Computed values

* moissanite-6H (SiC), +1.6% biaxial strain parallel to (0001): PET-OMat-S (machine-learned potential) strain-induced change in total energy 9.216 meV/atom, average of the two in-plane principal stresses (tension taken as positive) 8.492 GPa